{"compound": "Ta2MoGa", "space_group": "P4/mmm", "method": "HSEsol", "atomic volume [A^3/atom]": 16.2}
{"compound": "TiMo3S6Te2", "space_group": "No. 156", "system": "(0001)-plane biaxial strain: +1.5%", "method": "r2SCAN+D3(BJ)", "length of lattice vector a [Å]": 3.344, "unit-cell parameter c [Å]": 25.29, "density ρ [g/cm^3]": 5.310, "mean nearest-neighbour distance [Å]": 2.479, "minimum first-shell distance around S [Å]": 2.423, "first-shell S bond distance (max.) [Å]": 2.446}
{"compound": "AuSbAs2", "space_group": "No. 122", "method": "MACE-MPA-0 (machine-learned potential)", "lowest zone-center optical phonon frequency (negative if imaginary) [cm⁻¹]": 34.64}
{"compound": "ordered ZnS0.25Se0.5Te0.25", "space_group": "No. 121", "system": "uniaxially strained by -1% along [001]", "method": "Stillinger-Weber (force field)", "E(ε) − E(0) [meV atom⁻¹]": 0.511, "stress along the uniaxial loading direction (positive for tension) [GPa]": -0.691}
{"compound": "gallium orthovanadate (GaVO4)", "space_group": "No. 82", "system": "pressurized to 2 GPa", "method": "DFT (PBEsol)", "remark": "doubtful: two programs disagree under PBEsol", "atomic volume [A^3/atom]": 16.3}
{"compound": "K3SH", "space_group": "No. 221", "method": "r2SCAN meta-GGA", "C44 [GPa]": 10.47, "VRH Poisson's ratio": 0.208, "vL (polycrystal) [km s⁻¹]": 4.447, "speed of sound (shear waves, polycrystal) [km s⁻¹]": 2.699, "Debye temperature ΘD from the average sound velocity [K]": 301.6}
{"compound": "CdZn5S4Se2", "space_group": "No. 156", "system": "in the unit cell of MgZn5S4Se2", "method": "DFT (PBEsol)", "remark": "without LO-TO splitting", "highest-frequency Γ mode without LO–TO splitting [cm⁻¹]": 339}
{"compound": "MgO", "space_group": "P42/mnm", "method": "optB88-vdW", "calculated electronic band gap [eV]": 3.55, "lab value": "MgO (magnesia, Fm-3m): band gap = 7.8 eV"}
{"compound": "Li2CdSiSe4", "space_group": "I-4", "system": "-2.4% uniaxial strain along [100]", "method": "HSE06 hybrid DFT", "remark": "without LO-TO splitting", "highest-frequency Γ mode without LO–TO splitting [cm⁻¹]": 421}
{"compound": "NbW2MoB4", "space_group": "No. 38", "method": "DFT (PBEsol)", "remark": "without LO-TO splitting", "highest-frequency Γ mode without LO–TO splitting [cm⁻¹]": 710}
{"compound": "RbKLiP", "space_group": "P63mc", "method": "HISS", "remark": "doubtful: it relaxed to a cell whose proportions differ from the given one's by over 8%", "atomic volume [A^3/atom]": 30.4}
{"compound": "TiMo2RuN4", "space_group": "No. 164", "method": "r2SCAN meta-GGA", "electronic density of states near the Fermi level (within about 0.2 eV) [states/eV per atom]": 0.648}
{"compound": "hafnium tungstate (HfW2O8)", "space_group": "No. 164", "system": "(0001) biaxial strain, ε∥ = +1.6%, ε⊥ = 0", "method": "HSE06+D3", "remark": "without LO-TO splitting", "highest-frequency Γ mode without LO–TO splitting [cm⁻¹]": 1064}
{"compound": "NiPtCuAl", "space_group": "No. 47", "method": "DFT (PBEsol)", "bulk modulus B [GPa]": 205}
{"compound": "CsLiSnBr4Cl2", "space_group": "No. 5", "method": "MACE-MPA-0+D3(BJ) (machine-learned potential)", "atomic volume [A^3/atom]": 35.2}
{"compound": "ordered K1.5Na0.5MoO4", "space_group": "No. 164", "method": "DFT (PBEsol)", "remark": "doubtful", "hole effective mass mh* harmonically averaged over directions [m0]": 4.367}